When Pb3CrO6 [Cmc2_1, no. 36] is calculated with PBEsol, the net spin moment is 0.00 μB/atom.

We ran r²SCAN on Zr6PdZn [I4/mmm] and found that its net spin moment is 0.00 μB/atom.

We ran PBEsol on cubic Ti3Sb and found that its net spin moment is 0.00 μB/atom.

When PbPdF4 [I4/mcm, no. 140] is calculated with optB86b-vdW, the net spin moment is 0.00 μB/atom.